DFT results

K4ZnP2 (C2221), +4.5% biaxial strain in the (001) plane / DFT (r2SCAN) / lattice constant a: 5.960 Å / lattice constant b: 10.19 Å / lattice constant c: 15.41 Å / density: 2.013 g/cm³ / mean distance to the nearest neighbour: 2.884 Å / shortest distance from Zn to its first shell of neighbours: 2.196 Å